crystal, symmetry, method, remark, result
intermetallic Y₂MgGa₂, "P4/mbm, no. 127", r²SCAN, -, C11 113 GPa; C12 30.1 GPa; C13 54.8 GPa; C33 98.4 GPa; C44 67.2 GPa; C66 54.0 GPa
C6H13NO3, P-1, r²SCAN+rVV10, -, C45 2.6 GPa; C46 -0.3 GPa; C56 -3.7 GPa
tungsten manganese boride (W₃MnB₄), "Pmm2, no. 25", r²SCAN, -, C11 584 GPa; C12 184 GPa; C13 200 GPa; C22 532 GPa; C23 210 GPa; C33 558 GPa
perrierite-type Sr₄Ti₅Si₄O₂₂, "C2/m, no. 12", r²SCAN, -, C46 4.9 GPa
C₁₄H₆Ag₂N₂NiO₁₀, "P-1, no. 2", r²SCAN+rVV10, -, C45 -2.8 GPa; C46 8.6 GPa; C56 -0.1 GPa
iron arsenide (Fe₃As), "Pm-3m, no. 221", r²SCAN, -, C11 205 GPa; C12 127 GPa; C44 89.7 GPa
Mg3Zr2In3, Pmmm, r²SCAN, -, C11 137 GPa; C12 39.0 GPa; C13 52.5 GPa; C22 134 GPa; C23 44.1 GPa; C33 139 GPa
C₁₂H₁₀N₂NiO₄, "C2/c, no. 15", r²SCAN+rVV10, -, C44 9.0 GPa; C55 5.1 GPa; C66 4.0 GPa; C15 0.5 GPa; C25 -2.3 GPa; C35 -3.0 GPa
lanthanum aluminum germanide (La₂Al₂Ge), "Cmcm, no. 63", r²SCAN, -, C44 44.1 GPa; C55 64.2 GPa; C66 43.9 GPa
CsCu2BrCl2, P21/m, r²SCAN+rVV10, -, C46 1.2 GPa
intermetallic Ba₂RhPtIn₄, "Amm2, no. 38", r²SCAN, -, C11 88.8 GPa; C12 59.7 GPa; C13 29.6 GPa; C22 102 GPa; C23 34.1 GPa; C33 46.8 GPa
TaVW, Imma, r²SCAN, -, C11 359 GPa; C12 168 GPa; C13 184 GPa; C22 428 GPa; C23 168 GPa; C33 369 GPa
scandium vanadium carbide (Sc₂VC₂), "C2/c, no. 15", r²SCAN, -, C44 90.6 GPa; C55 137 GPa; C66 95.2 GPa; C15 -20.1 GPa; C25 13.7 GPa; C35 -17.0 GPa
La2RuZn2, C2/m, r²SCAN, elastically unstable, C44 6.6 GPa; C55 26.7 GPa; C66 6.1 GPa; C15 -3.0 GPa; C25 7.0 GPa; C35 5.6 GPa
Ba₂Ca₂Sb₂Se, "I4/mmm, no. 139", r²SCAN+rVV10, -, C11 90.6 GPa; C12 10.1 GPa; C13 10.7 GPa; C33 85.0 GPa; C44 13.5 GPa; C66 20.6 GPa
yttrium gallium germanide (Y₃Ga₂Ge₂), "C2/m, no. 12", r²SCAN, -, C46 0.2 GPa
intermetallic Y₅Pt₄, "Pnma, no. 62", r²SCAN, -, C11 104 GPa; C12 81.9 GPa; C13 82.1 GPa; C22 114 GPa; C23 91.2 GPa; C33 119 GPa
La₂SbO₅F, "P2₁/c, no. 14", r²SCAN, -, C46 3.1 GPa
barium gold fluoride (BaAuF₆), "P-1, no. 2", r²SCAN, -, C24 3.1 GPa; C25 6.4 GPa; C26 0.4 GPa; C34 9.8 GPa; C35 2.8 GPa; C36 4.3 GPa
intermetallic LaPd₂Ga₃, "P6/mmm, no. 191", r²SCAN, -, C11 171 GPa; C12 73.4 GPa; C13 81.3 GPa; C33 208 GPa; C44 49.3 GPa
intermetallic BaRhPtIn₂, "P4/nmm, no. 129", r²SCAN, -, C11 115 GPa; C12 59.0 GPa; C13 69.9 GPa; C33 116 GPa; C44 17.3 GPa; C66 21.9 GPa
intermetallic Ca₄PdAu, "P4/mmm, no. 123", r²SCAN, -, C11 53.8 GPa; C12 41.0 GPa; C13 16.4 GPa; C33 78.1 GPa; C44 6.3 GPa; C66 31.8 GPa
intermetallic Mg₄PtAu₂, "R-3m, no. 166", r²SCAN, -, C11 136 GPa; C12 65.8 GPa; C13 52.1 GPa; C33 133 GPa; C44 42.2 GPa; C14 -4.3 GPa
zirconium gallium germanide (Zr₂GaGe₃), "Amm2, no. 38", r²SCAN, -, C44 88.3 GPa; C55 81.7 GPa; C66 118 GPa
intermetallic La₅Mg₄In₄, "I4/m, no. 87", r²SCAN, elastically unstable, C16 9.5 GPa
intermetallic Sc₅Ir₄Ga, "P4/mmm, no. 123", r²SCAN, -, C11 215 GPa; C12 129 GPa; C13 118 GPa; C33 187 GPa; C44 87.5 GPa; C66 84.3 GPa
intermetallic SrPtAgGa₂, "P4/nmm, no. 129", r²SCAN, -, C11 115 GPa; C12 52.5 GPa; C13 77.5 GPa; C33 104 GPa; C44 31.3 GPa; C66 14.2 GPa
C₁₃H₈AgF₃N₄O₃S₂, "P-1, no. 2", r²SCAN+rVV10, -, C45 -9.6 GPa; C46 -4.1 GPa; C56 14.3 GPa
intermetallic TbCd₂, "P6/mmm, no. 191", r²SCAN, -, C11 134 GPa; C12 41.5 GPa; C13 38.7 GPa; C33 74.4 GPa; C44 30.2 GPa
rubidium nickel gold oxide (Rb₂NiAuO₄), "Cm, no. 8", r²SCAN+U, -, C46 0.0 GPa
SrMg4Sn3, P4/mmm, r²SCAN, -, C11 91.0 GPa; C12 12.3 GPa; C13 26.6 GPa; C33 84.3 GPa; C44 29.0 GPa; C66 20.3 GPa
yttrium rhodium gold germanide (Y₂Rh₃AuGe₄), "P-4m2, no. 115", r²SCAN, -, C11 185 GPa; C12 97.4 GPa; C13 128 GPa; C33 206 GPa; C44 46.7 GPa; C66 1.7 GPa